{"compound": "Rb2NaCrO4", "space_group": "P21", "method": "r2SCAN+U", "conduction-band density-of-states effective mass [m0]": 13, "effective density of states in the conduction band at 300 K [per cm³]": 1.1e+21, "E(next same-spin CB) − E(lowest CB) [eV]": 0.00, "energy separation to the opposite-spin conduction band minimum [eV]": 0.82, "hole mass [m0]": 20, "DOS effective mass m*_DOS (holes) [m0]": 10}
{"compound": "La3N2Cl3", "space_group": "Cmcm", "method": "r2SCAN+rVV10", "conduction-band density-of-states effective mass [m0]": 1.2, "effective density of states in the conduction band at 300 K [per cm³]": 3.2e+19, "ΔE to next CB [eV]": 0.00, "hole mass [m0]": 2.7, "DOS effective mass m*_DOS (holes) [m0]": 7.4, "valence band effective density of states Nv at 300 K [per cm³]": 5e+20}